OFR2 predicts that rhombohedral PtNiSi4 (space group R-3m) has a formation enthalpy of -0.36 eV per atom. r2SCAN gives geikielite (MgTiO3) a GH of 97.23 GPa, an E_Hill of 247.8 GPa, an elastic stiffness c11 of 349.3 GPa, an elastic stiffness c12 of 147.6 GPa, an elastic stiffness c13 of 95.74 GPa and an elastic stiffness c33 of 289.6 GPa. optPBE-vdW predicts that tetragonal IrCuZnAl (space group I-4m2) (remark: without LO-TO splitting) has a top zone-centre optical mode of 279 1/cm. r2SCAN predicts that rhombohedral Na4BaAs2 (space group R-3m) has a harmonic mean of the directional hole effective masses of 0.696 m0. rev-vdW-DF2 predicts that MgCdO2 (space group R-3m) (+2% biaxial strain in the (0001) plane, other dimensions held) has a total energy per atom referenced to zero strain of 8.530 meV per atom and a mean biaxial stress (tension positive) of 6.044 GPa. r2SCAN gives orthorhombic Ag2ScF5 (space group Immm) (at 6 GPa) (remark: without LO-TO splitting) a top zone-centre optical mode of 559 1/cm. PBEsol predicts that orthorhombic Mg3MoP4 (space group Pmn21) (+0.5% uniaxial strain along [100]) has a total energy per atom referenced to zero strain of 0.059 meV per atom and a uniaxial stress (tension positive) of 0.160 GPa. HSE06 gives monoclinic Mg3Zn3S2Se4 (space group Cm) (+1% uniaxial strain along [010]) a wavenumber of the lowest-lying optical phonon at the Brillouin zone centre (negative if imaginary) of 55.01 1/cm.